Computed values

Crystal, Symmetry, Method, Result
ScFeZn4, F-43m, r2SCAN+SOC, orbital magnetic moment of scandium with spins along [1 −1 1] -0.008 μ_B; orbital magnetic moment of iron with spins along [1 −1 1] 0.070 μ_B; orbital magnetic moment of iron with spins along [110] 0.064 μ_B
CrPt8, #139, r2SCAN+SOC, orbital magnetic moment of chromium with spins along [110] 0.148 μ_B